Calculated properties

- rhombohedral La2YLuO6 (R3): SCAN (remark: doubtful: it includes the strain energy of another functional's geometry) enthalpy of mixing ΔH_mix from the R-3 end members LaLuO3 and LaYO3 0.387 meV atom⁻¹